Computed values

Q: What does BLYP give for WPtGe (P-62m, hexagonal) (remark: doubtful: it includes the strain energy of another functional's geometry)?
A: The formation energy from the elements is 0.33 eV per atom.

Task: estimate the r²SCAN+rVV10 result for WCr3O12 (Pm, monoclinic) (remark: doubtful: it includes the strain energy of another functional's geometry).
Answer: formation energy from the elements -1.74 eV per atom